Computed values

Gd3Pd2In3 (space group P-62m) was studied in r2SCAN, where its incompressibility equals 77 GPa.